Q: What does DFT-r2SCAN give for GaIn3SbP2As [Cm]?
A: The mean separation ⟨d⟩ between phosphorus and its 4 closest neighbors is 2.552 Å and the mean separation ⟨d⟩ between antimony and its 4 closest neighbors is 2.717 Å.